{"formula": "rhombohedral Mg2GaBiO6", "sg": "No. 146", "case": "-4.5% (10-10) biaxial strain", "xc": "PBEsol", "frequency of the lowest Γ-point optical mode (negative values denote imaginary frequencies) [cm-1]": 175.4, "mean electronic dielectric constant ε_∞": 5.087, "direction-averaged n(0)": 2.255}
{"formula": "orthorhombic Nb4Ta4SiGe3", "sg": "No. 38", "xc": "PBEsol", "remark": "doubtful", "average DOS within approximately ±0.4 eV of the Fermi level [states/eV per atom]": 0.552}
{"formula": "tetragonal V3Mo2Rh", "sg": "No. 123", "xc": "PET-OMAD-S (machine-learned potential)", "ΔE_f [eV atom⁻¹]": -0.22}
{"formula": "HfZr3S2Se4Te2", "sg": "Cm", "xc": "HSE06+D3(BJ)", "ΔE_f [eV atom⁻¹]": -1.48}